First-principles data

HfZrO4 in Pc, Zn on Hf's site, an ordered alloy, in its lowest form at each charge by DD-r2SCAN (remark: not checked against measurements) -> lowest principal value of the elastic dipole (positive if it expands the crystal) (charge -2, Fermi level at the valence band top) 0.0 eV, middle principal value of the elastic dipole (positive if it expands the crystal) (charge -2, Fermi level at the valence band top) 5.5 eV, highest principal value of the elastic dipole (positive if it expands the crystal) (charge -2, Fermi level at the valence band top) 7.7 eV
bixbyite scandia, nitrogen atom occupying an oxygen lattice site, in its lowest form at each charge by DFT-HSE06 (remark: the supercell may bias an open shell's anisotropy; not checked against measurements) -> lowest principal value of the elastic dipole (positive if it expands the crystal) (charge 0) 1.2 eV, middle principal value of the elastic dipole (positive if it expands the crystal) (charge 0) 2.3 eV, highest principal value of the elastic dipole (positive if it expands the crystal) (charge 0) 4.6 eV
monoclinic gallium(III) oxide, carbon at an interstitial site, in the lowest form on its migration path by DFT-r2SCAN (remark: not checked against measurements) -> lowest principal value of the elastic dipole (positive if it expands the crystal) (charge 0) 9.1 eV, middle principal value of the elastic dipole (positive if it expands the crystal) (charge 0) 13.2 eV, highest principal value of the elastic dipole (positive if it expands the crystal) (charge 0) 23.7 eV
alpha-gallium(III) nitride, pair made of a boron atom occupying a gallium lattice site and the nitrogen self-interstitial, in its lowest form at each charge by DFT-HSE06 (remark: not checked against measurements) -> lowest principal value of the elastic dipole (positive if it expands the crystal) (charge 0) -10.4 eV, middle principal value of the elastic dipole (positive if it expands the crystal) (charge 0) -7.6 eV, highest principal value of the elastic dipole (positive if it expands the crystal) (charge 0) 11.8 eV
4H-SiC in P63mc, interstitial Na, in the lowest form on its migration path by DFT-HSE06 (remark: not checked against measurements) -> lowest principal value of the elastic dipole (positive if it expands the crystal) (charge +1, Fermi level at the valence band top) 9.8 eV, middle principal value of the elastic dipole (positive if it expands the crystal) (charge +1, Fermi level at the valence band top) 19.0 eV, highest principal value of the elastic dipole (positive if it expands the crystal) (charge +1, Fermi level at the valence band top) 19.0 eV
diamond cubic silicon, pair made of substitutional zinc and copper at an interstitial site, in its lowest form at each charge by DFT-r2SCAN -> lowest principal value of the elastic dipole (positive if it expands the crystal) (charge 0) -1.1 eV, middle principal value of the elastic dipole (positive if it expands the crystal) (charge 0) 4.8 eV, highest principal value of the elastic dipole (positive if it expands the crystal) (charge 0) 8.2 eV
wurtzite aluminum nitride in P6₃mc, no. 186, antimony at an interstitial site, in the lowest form on its migration path by DFT-PBEsol (remark: depends on the cell's size; a rival form or path lies close; not checked against measurements) -> lowest principal value of the elastic dipole (positive if it expands the crystal) (charge -1, Fermi level at the valence band top) 29.0 eV, middle principal value of the elastic dipole (positive if it expands the crystal) (charge -1, Fermi level at the valence band top) 35.8 eV, highest principal value of the elastic dipole (positive if it expands the crystal) (charge -1, Fermi level at the valence band top) 42.9 eV
monoclinic hafnia, pair made of a fluorine atom occupying an oxygen lattice site and fluorine at an interstitial site, in its lowest form at each charge by DFT-r2SCAN (remark: not checked against measurements) -> lowest principal value of the elastic dipole (positive if it expands the crystal) (charge 0) -2.1 eV, middle principal value of the elastic dipole (positive if it expands the crystal) (charge 0) 2.2 eV, highest principal value of the elastic dipole (positive if it expands the crystal) (charge 0) 5.5 eV
zinc-blende SiGe in F-43m, B on Ge's site next to interstitial O, an ordered alloy, in its lowest form at each charge by DFT-HSE06 (remark: not checked against measurements) -> lowest principal value of the elastic dipole (positive if it expands the crystal) (charge -1, Fermi level at the valence band top) -7.9 eV, middle principal value of the elastic dipole (positive if it expands the crystal) (charge -1, Fermi level at the valence band top) -7.9 eV, highest principal value of the elastic dipole (positive if it expands the crystal) (charge -1, Fermi level at the valence band top) 8.0 eV
bixbyite indium(III) oxide in Ia3̄, no. 206, calcium at an interstitial site, in the lowest form on its migration path by DFT-HSE06 (remark: not checked against measurements) -> lowest principal value of the elastic dipole (positive if it expands the crystal) (charge +2, Fermi level at the valence band top) 16.8 eV, middle principal value of the elastic dipole (positive if it expands the crystal) (charge +2, Fermi level at the valence band top) 16.8 eV, highest principal value of the elastic dipole (positive if it expands the crystal) (charge +2, Fermi level at the valence band top) 17.4 eV
tetragonal germania, yttrium atom occupying a germanium lattice site, in its lowest form at each charge by DD-r2SCAN (remark: the supercell may bias an open shell's anisotropy; not checked against measurements) -> lowest principal value of the elastic dipole (positive if it expands the crystal) (charge +1, Fermi level at the valence band top) 24.6 eV, middle principal value of the elastic dipole (positive if it expands the crystal) (charge +1, Fermi level at the valence band top) 30.4 eV, highest principal value of the elastic dipole (positive if it expands the crystal) (charge +1, Fermi level at the valence band top) 39.8 eV
C54 TiSi2 in Fddd, Nb on Ti's site next to a vacancy of Ti, in the lowest form on its migration path by DFT-PBEsol (remark: a rival form or path lies close; not checked against measurements) -> lowest principal value of the elastic dipole (positive if it expands the crystal) -3.6 eV, middle principal value of the elastic dipole (positive if it expands the crystal) -0.8 eV, highest principal value of the elastic dipole (positive if it expands the crystal) -0.7 eV